{"compound": "clean Ru(0001) surface", "system": "S atom (bonded to 3 O and C) of intact adsorbed MeSO3H, coverage = 0.99/nm2", "method": "RPBE ΔSCF on r2SCAN+rVV10 geometries", "remark": "not checked against measurements; at best metastable, as a reacted form is lower", "core-level S 2p3/2 binding-energy shift (relative to S bonded to 3 O and C in gaseous MeSO3H, after adding the adsorbate-free surface's work function) [eV]": -0.73}